Ru$_{4}$Co$_{2}$CuNiAl$_{4}$ (C2/m, monoclinic) / LDA (remark: doubtful) / E$_{mix}$ (ref. Ru$_{2}$CoCuAl$_{2}$ and Ru$_{2}$CoNiAl$_{2}$, both Cmmm) 0.747 meV atom⁻¹